First-principles data

* MnFe2PdNi2, (110) film, about 7 Å thick (on the ordered crystal's own axes): HSEsol magnetization M 2.05 μB per atom
* Co3SiU2 in P6_3/mmc: optPBE-vdW magnetization M 0.09 μB per atom
* NiBi2F8 in C2/m: HISS (remark: not the ground state) magnetization M 0.18 μB per atom
* FeIn2S4 in I-42m, (101) surface, 4.9 Å film: DFT-HSE06 magnetization M 0.57 μB per atom
* Ni5Rh3 in Cmmm: DFT (LDA) (remark: doubtful) magnetization M 0.11 μB per atom
* CCrGeMn2(100) in I4/mcm, 7.8-Å-thick slab: DFT-r2SCAN magnetization M 1.36 μB per atom
* double perovskite La2LiO6Re(010), 5.7-Å-thick slab: DFT-r2SCAN magnetization M 0.00 μB per atom
* CoMgO6Y2(11-20) in R-3, 8.1-Å-thick slab: DFT-r2SCAN magnetization M 0.23 μB per atom
* AgBiCuF8 in Cm: rev-vdW-DF2 magnetization M 0.09 μB per atom
* Co12Ni3Pd in P-6m2: DFT-HSE06 (remark: doubtful: the cells may be in different spin or electronic states, so their differences needn't come from the stated change) magnetization M 1.54 μB per atom
* Co3Ni2Pt, (100) surface slab, thickness t ≈ 11 Å (ordered-cell indices), Fe substitution at the outermost Ni sites: HISS (remark: doubtful: the cells may be in different spin or electronic states, so their differences needn't come from the stated change) magnetization M 1.65 μB per atom
* FePt5 in P-62m, (10-10) surface, 12.4 Å film: DFT (LDA) magnetization M 0.77 μB per atom
* Cl6CrNaTl2(10-10) in P-3m1, 11.9-Å-thick slab: HSE12s magnetization M 0.30 μB per atom
* CoIr2Ru3(10-10) in P-3m1, 4.6-Å-thick slab: DFT (LDA) magnetization M 0.32 μB per atom
* AsCo2LaN in Cmcm: DFT-HSE06 magnetization M 0.80 μB per atom
* Cr2W, (10-10) surface slab, ~8 Å thick, outermost Cr replaced by Fe: DFT-PBEsol magnetization M 0.21 μB per atom
* As2BaO8V(100) in C2/m, 12.3-Å-thick slab: DFT-HSE06 magnetization M 0.03 μB per atom
* Co3Ir4Ru in P4/mmm: r2SCAN+SOC magnetization M 0.89 μB per atom
* Al2Cu4Ti3(11-20) in P-3m1, 6.4-Å-thick slab: DFT-HSE06 magnetization M 0.39 μB per atom
* AlMn5 in Cmmm: TM magnetization M 0.58 μB per atom
* RaMnSbF in P4/nmm: DFT-r2SCAN (remark: not the ground state) magnetization M 1.14 μB per atom
* Ba3CoO8SrTi in Amm2: DFT-PBEsol magnetization M 0.07 μB per atom
* MgMnPtRh, (110) surface slab, ~9 Å thick, outermost Mg replaced by Li: DFT-r2SCAN magnetization M 1.27 μB per atom
* HgMnTe2 in R-3m: DFT-HSE06 magnetization M 0.83 μB per atom